Computed values

compound  system  theory  remark  result
CH3-passivated Si(111) with one CH3 per outermost Si atom  etch step (*Si)3Si(CH3) + HF(g) → (*Si)3SiF + CH4(g) (HF replacing CH3), lateral cell size: 1.15 nm²  rev-vdW-DF2//r²SCAN+rVV10  r2SCAN+rVV10 missed its lab check on barriers  barrier height ΔE‡ above the adsorbed pre-reaction complex 1.84 eV; energy of the transition state with respect to the infinitely separated reactants 1.70 eV; Ea,rev (from adsorbed products) 3.17 eV
non-crystalline SiO2 with 4.1 surface OH groups per square nanometer  reaction O-H* + GaCl3 → O-GaCl2* + HCl, 1.45 nm² periodic slab model  r²SCAN+rVV10  this method missed its lab check on barriers; one patch of a glass that a learned potential made; the adsorbed and transition states count from slightly different forms of the surface; the reference surface relaxed to a lower form; the slab has a lower form  barrier height measured from the adsorbed state 0.80 eV